When the point defect P_C in 4H-SiC [P6_3mc, #186] (4H polytype, charge +1, C3v symmetry, atom: the defect's P, with 4 Si as neighbours) is calculated with PBEsol at r2SCAN's lattice, the highest single-atom vibrational wavenumber with all other atoms frozen is 471 cm⁻¹. We ran r2SCAN meta-GGA on interstitial O in monoclinic HfO2 [P21/c] (charge +2, C1 symmetry, atom: the defect's O, with 2 O and 2 Hf as neighbours) and found that its highest single-atom vibrational wavenumber with all other atoms frozen is 626 cm⁻¹, its ν̃_E (intermediate-stiffness axis, all other atoms fixed) is 486 cm⁻¹ and its single-atom vibrational frequency in the softest direction with all other atoms frozen is 349 cm⁻¹. When C_Si-Li_i in alpha-quartz SiO2 [P3_221, #154] (charge 0, C1 symmetry, atom: the defect's C, with 3 O as neighbours) is calculated with r2SCAN meta-GGA, the highest single-atom vibrational wavenumber with all other atoms frozen is 1070 cm⁻¹, the ν̃_E (intermediate-stiffness axis, all other atoms fixed) is 930 cm⁻¹ and the single-atom vibrational frequency in the softest direction with all other atoms frozen is 708 cm⁻¹. We ran r2SCAN meta-GGA on B on Si's site next to O on N's site in β-Si3N4 [P63/m] (charge 0, Cs symmetry, atom: the defect's B, with 3 N as neighbours) and found that its highest single-atom vibrational wavenumber with all other atoms frozen is 958 cm⁻¹, its ν̃_E (intermediate-stiffness axis, all other atoms fixed) is 906 cm⁻¹ and its single-atom vibrational frequency in the softest direction with all other atoms frozen is 570 cm⁻¹. We ran PBEsol at r2SCAN's lattice on the point defect Li_i in Si (charge +1, Td symmetry, atom: the defect's Li, with 10 Si as neighbours) and found that its Einstein frequency along the stiffest axis (all other atoms fixed, 64-site supercell, single k-point) is 394 cm⁻¹.